DFT results

Crystal	Symmetry	Method	Result
Br9Cs3Np2	R-3c, no. 167	r2SCAN+U	mean atoms-in-molecules (AIM) basin volume for Cs 42.1 Å3; mean atoms-in-molecules (AIM) basin volume for Np 22.3 Å3; mean atoms-in-molecules (AIM) basin volume for Br 42.5 Å3
As2Br2Hg3	P-1, no. 2	r2SCAN+rVV10	mean atoms-in-molecules (AIM) basin volume for Hg 26.8 Å3; mean atoms-in-molecules (AIM) basin volume for As 24.5 Å3; mean atoms-in-molecules (AIM) basin volume for Br 31.4 Å3
BaBrEuP	R3m, no. 160	r2SCAN+rVV10	mean atoms-in-molecules (AIM) basin volume for Ba 28.9 Å3; mean atoms-in-molecules (AIM) basin volume for Eu 22.2 Å3; mean atoms-in-molecules (AIM) basin volume for P 38.9 Å3; mean atoms-in-molecules (AIM) basin volume for Br 39.7 Å3
Ca2IrMg3	P6_3/mmc, no. 194	r²SCAN	mean atoms-in-molecules (AIM) basin volume for Ca 16.2 Å3; mean atoms-in-molecules (AIM) basin volume for Mg 15.5 Å3; mean atoms-in-molecules (AIM) basin volume for Ir 55.9 Å3
HfTiFe4	P-3m1	r²SCAN	mean atoms-in-molecules (AIM) basin volume for Hf 14.2 Å3; mean atoms-in-molecules (AIM) basin volume for Ti 11.2 Å3; mean atoms-in-molecules (AIM) basin volume for Fe 14.5 Å3
Mn3Rh4Ta	P4/mmm, no. 123	r²SCAN	mean atoms-in-molecules (AIM) basin volume for Ta 12.7 Å3; mean atoms-in-molecules (AIM) basin volume for Mn 10.7 Å3; mean atoms-in-molecules (AIM) basin volume for Rh 17.9 Å3
P2Ru3	P-3m1, no. 164	r²SCAN	mean atoms-in-molecules (AIM) basin volume for Ru 14.6 Å3; mean atoms-in-molecules (AIM) basin volume for P 12.5 Å3
Al4Au3La2Si2	Cmmm, no. 65	r²SCAN	mean atoms-in-molecules (AIM) basin volume for La 22.1 Å3; mean atoms-in-molecules (AIM) basin volume for Au 34.2 Å3; mean atoms-in-molecules (AIM) basin volume for Al 8.4 Å3; mean atoms-in-molecules (AIM) basin volume for Si 21.5 Å3
Mo5TaW2	I4/mmm, no. 139	r²SCAN	mean atoms-in-molecules (AIM) basin volume for Ta 14.4 Å3; mean atoms-in-molecules (AIM) basin volume for W 17.1 Å3; mean atoms-in-molecules (AIM) basin volume for Mo 15.8 Å3
GeHfIr	P-62m, no. 189	r²SCAN	mean atoms-in-molecules (AIM) basin volume for Hf 12.9 Å3; mean atoms-in-molecules (AIM) basin volume for Ir 22.2 Å3; mean atoms-in-molecules (AIM) basin volume for Ge 15.8 Å3
MnS4Zn3	Pmn2_1, no. 31	r²SCAN	mean atoms-in-molecules (AIM) basin volume for Zn 13.2 Å3; mean atoms-in-molecules (AIM) basin volume for Mn 14.3 Å3; mean atoms-in-molecules (AIM) basin volume for S 28.3 Å3
Pa2SI8	C2/m	r2SCAN+rVV10	mean atoms-in-molecules (AIM) basin volume for Pa 20.7 Å3; mean atoms-in-molecules (AIM) basin volume for S 34.6 Å3; mean atoms-in-molecules (AIM) basin volume for I 52.2 Å3
Cu2Cr3TaS8	Pmma	r²SCAN	mean atoms-in-molecules (AIM) basin volume for Cu 13.5 Å3; mean atoms-in-molecules (AIM) basin volume for Cr 9.6 Å3; mean atoms-in-molecules (AIM) basin volume for Ta 12.1 Å3; mean atoms-in-molecules (AIM) basin volume for S 22.1 Å3
V6PdGa	Pm-3	r²SCAN	mean atoms-in-molecules (AIM) basin volume for V 12.0 Å3; mean atoms-in-molecules (AIM) basin volume for Pd 20.2 Å3; mean atoms-in-molecules (AIM) basin volume for Ga 17.6 Å3
Ag3Cl7Ir	Cm, no. 8	r2SCAN+rVV10	mean atoms-in-molecules (AIM) basin volume for Ag 20.0 Å3; mean atoms-in-molecules (AIM) basin volume for Ir 14.3 Å3; mean atoms-in-molecules (AIM) basin volume for Cl 25.5 Å3
Cu3RhSr	Cmcm, no. 63	r²SCAN	mean atoms-in-molecules (AIM) basin volume for Sr 17.7 Å3; mean atoms-in-molecules (AIM) basin volume for Rh 19.3 Å3; mean atoms-in-molecules (AIM) basin volume for Cu 16.0 Å3
Ag4CaMgZn2	R-3m, no. 166	r²SCAN	mean atoms-in-molecules (AIM) basin volume for Ca 13.7 Å3; mean atoms-in-molecules (AIM) basin volume for Mg 5.9 Å3; mean atoms-in-molecules (AIM) basin volume for Ag 23.8 Å3; mean atoms-in-molecules (AIM) basin volume for Zn 17.2 Å3
CrMo	Imma, no. 74	r²SCAN	mean atoms-in-molecules (AIM) basin volume for Mo 16.3 Å3; mean atoms-in-molecules (AIM) basin volume for Cr 11.9 Å3
La4SbAs2	Cmcm	r2SCAN+rVV10	mean atoms-in-molecules (AIM) basin volume for La 27.2 Å3; mean atoms-in-molecules (AIM) basin volume for Sb 47.3 Å3; mean atoms-in-molecules (AIM) basin volume for As 35.6 Å3
CoO11P4	P2_1/c, no. 14	r2SCAN+U	mean atoms-in-molecules (AIM) basin volume for Co 9.3 Å3; mean atoms-in-molecules (AIM) basin volume for P 3.0 Å3; mean atoms-in-molecules (AIM) basin volume for O 16.4 Å3
Ac2As6Ca3U	C2/m, no. 12	r2SCAN+rVV10	mean atoms-in-molecules (AIM) basin volume for Ca 14.8 Å3; mean atoms-in-molecules (AIM) basin volume for Ac 25.8 Å3; mean atoms-in-molecules (AIM) basin volume for U 20.7 Å3; mean atoms-in-molecules (AIM) basin volume for As 36.8 Å3
Al3V4	I4/mmm, no. 139	r²SCAN	mean atoms-in-molecules (AIM) basin volume for V 13.6 Å3; mean atoms-in-molecules (AIM) basin volume for Al 15.0 Å3
Ga2Sr2Zn15	R-3m, no. 166	r²SCAN	mean atoms-in-molecules (AIM) basin volume for Sr 18.1 Å3; mean atoms-in-molecules (AIM) basin volume for Zn 16.3 Å3; mean atoms-in-molecules (AIM) basin volume for Ga 18.0 Å3
Al3C4Zr2	P6_3/mmc, no. 194	r²SCAN	mean atoms-in-molecules (AIM) basin volume for Zr 11.8 Å3; mean atoms-in-molecules (AIM) basin volume for Al 4.2 Å3; mean atoms-in-molecules (AIM) basin volume for C 17.9 Å3
BCu2NiS4	I-4, no. 82	r²SCAN	mean atoms-in-molecules (AIM) basin volume for Cu 12.8 Å3; mean atoms-in-molecules (AIM) basin volume for Ni 12.0 Å3; mean atoms-in-molecules (AIM) basin volume for B 3.8 Å3; mean atoms-in-molecules (AIM) basin volume for S 20.7 Å3
Nd2Tl	P63/mmc	r²SCAN	mean atoms-in-molecules (AIM) basin volume for Nd 26.1 Å3; mean atoms-in-molecules (AIM) basin volume for Tl 40.8 Å3
YMgInCl6	P-31c	r2SCAN+rVV10	mean atoms-in-molecules (AIM) basin volume for Y 14.0 Å3; mean atoms-in-molecules (AIM) basin volume for Mg 5.5 Å3; mean atoms-in-molecules (AIM) basin volume for In 31.3 Å3; mean atoms-in-molecules (AIM) basin volume for Cl 34.0 Å3
Ni2CuGa	Pmmn	r²SCAN	mean atoms-in-molecules (AIM) basin volume for Ni 11.4 Å3; mean atoms-in-molecules (AIM) basin volume for Cu 10.9 Å3; mean atoms-in-molecules (AIM) basin volume for Ga 11.5 Å3
Cu6Pd12Se	R-3, no. 148	r²SCAN	mean atoms-in-molecules (AIM) basin volume for Pd 15.2 Å3; mean atoms-in-molecules (AIM) basin volume for Cu 11.4 Å3; mean atoms-in-molecules (AIM) basin volume for Se 16.0 Å3
KLiYF5	P21/c	r²SCAN	mean atoms-in-molecules (AIM) basin volume for K 18.5 Å3; mean atoms-in-molecules (AIM) basin volume for Li 3.1 Å3; mean atoms-in-molecules (AIM) basin volume for Y 11.6 Å3; mean atoms-in-molecules (AIM) basin volume for F 15.0 Å3
B4MgMn	Pbam, no. 55	r²SCAN	mean atoms-in-molecules (AIM) basin volume for Mg 5.0 Å3; mean atoms-in-molecules (AIM) basin volume for Mn 9.2 Å3; mean atoms-in-molecules (AIM) basin volume for B 9.5 Å3
Br2Ca3Fe2O5	I4/mmm, no. 139	r2SCAN+U+rVV10	mean atoms-in-molecules (AIM) basin volume for Ca 12.6 Å3; mean atoms-in-molecules (AIM) basin volume for Fe 7.6 Å3; mean atoms-in-molecules (AIM) basin volume for O 13.1 Å3; mean atoms-in-molecules (AIM) basin volume for Br 34.1 Å3